DFT results

Q: What does SevenNet-0 (machine-learned potential) give for tetragonal PbTe₂ (I4/mcm, tetragonal) (+2.25% [110]/[001] shear strain)?
A: The ΔE vs. the undeformed cell is 0.799 meV per atom and the σ_shear is 0.348 GPa.

Task: estimate the MS-B86bl result for θ-Al₂O₃ ([010] axis strained by -1.5%, remaining dimensions unchanged).
Answer: ΔE vs. the undeformed cell 2.977 meV per atom and uniaxial stress (tension positive) -6.248 GPa

Task: estimate the DFT-PBEsol result for monoclinic Ba₄SrAu₂S₇O (Cm, monoclinic) ((100) plane strained biaxially by +3%).
Answer: ΔE vs. the undeformed cell 6.498 meV per atom and average of the two in-plane principal stresses (tension taken as positive) 1.251 GPa

Task: estimate the DFT-PBEsol result for orthorhombic Sr₂CdAsSb (Cmc2₁, orthorhombic) ((010) plane strained biaxially by +0.5%).
Answer: ΔE vs. the undeformed cell 0.381 meV per atom and average of the two in-plane principal stresses (tension taken as positive) 0.401 GPa

Task: estimate the DFT (LDA) result for tetragonal Cu₃AgCl₄ (I4̄2m, tetragonal) (+1.6% equibiaxial strain in (001), other strain components zero).
Answer: ΔE vs. the undeformed cell 3.850 meV per atom and average of the two in-plane principal stresses (tension taken as positive) 1.914 GPa

Q: What does DFT-r2SCAN give for C40 CrSi2 (P6222) (-0.5% biaxial strain in the (0001) plane)?
A: The ΔE vs. the undeformed cell is 0.858 meV per atom and the average of the two in-plane principal stresses (tension taken as positive) is -2.404 GPa.

Task: estimate the r²SCAN+D3(BJ) result for HfZrTiS6 (P3m1) (+0.75% uniaxial strain along [11-20]) (remark: doubtful).
Answer: ΔE vs. the undeformed cell 0.524 meV per atom and uniaxial stress (tension positive) 1.030 GPa

Task: estimate the MACE-MPA-0 (machine-learned potential) result for alpha-TiCr₂ (+3% equibiaxial strain in (001), other strain components zero).
Answer: ΔE vs. the undeformed cell 27.76 meV per atom and average of the two in-plane principal stresses (tension taken as positive) 10.31 GPa